Calculated properties

With hybrid DFT (HSE06), we obtain for Ir1 Mn1 Te1 (space group F$\bar{4}$3m) a K$_{0}$ of 125 GPa.
With LAK, we obtain for Cd4 O8 Si1 Sn1 (space group P2/m) an effective mass of electrons of 0.22 m₀.
Calculations on Cd2ZnTe3 (space group P3m1) (+1% biaxial strain in the (0001) plane) with SevenNet-0 (machine-learned potential) yield an average volume per atom of 34.4 A^3/atom.
With hybrid DFT (HSE06), we obtain for Co4 Fe1 Ni1 (space group P3m1) a ΔH$_{f}$ of -0.03 eV atom⁻¹.
Calculations on Mg2C3 (space group Pnnm) (-2.4% biaxial strain in the (001) plane) with DFT (LDA) yield an average volume per atom of 11.8 A^3/atom.
With DFT (PBEsol), we obtain for Ba2 La1 Nb1 O6 (space group R$\bar{3}$) (remark: without LO-TO splitting) a highest Γ-point phonon frequency of 754 cm-1.
Calculations on Ag1 Ge1 Hg1 Na1 S1 Se3 (space group P1) (under biaxial strain of -2% in the (010) plane) with DFT (r2SCAN) yield a computed energy gap of 0.69 eV.
Calculations on LiNbRhTl (space group F-43m) with PBEsol+DMFT yield a computed energy gap of 0.73 eV.